Simulation summary

Hf₂ZrN₃I₃ (#59) was studied in r²SCAN+rVV10, where its energy separation to the next band at the valence band maximum equals 0.23 eV, its closest approach in energy of the next band to the lowest conduction band in the vicinity of the CBM equals 1.11 eV, its minimum splitting between the top two valence bands near the VBM equals 0.13 eV, its energy of the lowest opposite-spin conduction state above the conduction band minimum equals 0.00 eV, its absolute VBM offset between spin channels equals 0.00 eV and its mean in-plane effective mass of electrons m_e* equals 0.31 m0.

Within r2SCAN meta-GGA, CuCrSe₂ (#160) is found to have an energy separation to the next band at the valence band maximum of 0.00 eV, a closest approach in energy of the next band to the lowest conduction band in the vicinity of the CBM of 0.55 eV and a minimum splitting between the top two valence bands near the VBM of 0.00 eV.

Within r2SCAN meta-GGA, Pb₂GaNbO₆ (#38) is found to have an energy separation to the next band at the valence band maximum of 1.42 eV, a closest approach in energy of the next band to the lowest conduction band in the vicinity of the CBM of 0.24 eV, a minimum splitting between the top two valence bands near the VBM of 1.24 eV, an energy of the lowest opposite-spin conduction state above the conduction band minimum of 0.00 eV and an absolute VBM offset between spin channels of 0.00 eV.

Within r2SCAN meta-GGA, rhombohedral ZnIn₂S₄ is found to have an energy separation to the next band at the valence band maximum of 0.00 eV, a closest approach in energy of the next band to the lowest conduction band in the vicinity of the CBM of 1.42 eV and a minimum splitting between the top two valence bands near the VBM of 0.00 eV.